Computed values

| formula | system | method | remark | energy of mixing from HfSn2SSe5 and HfSn2STe5 as such sheets [meV/atom] |
|---|---|---|---|---|
| HfSn2STe3Se2 | nanosheet | PBE | doubtful: it includes the strain energy of another functional's geometry | 24.27 |